Simulation summary

Mg2 Ti1 Zn1 [P4/mmm] was studied in HSE03 (remark: without LO-TO splitting), where its highest optical phonon frequency at Γ equals 331 1/cm.